BeZn3S2TeSe in Amm2, orthorhombic by PET-OMat-S+D3(BJ) (machine-learned potential) → volume 21 Å³/atom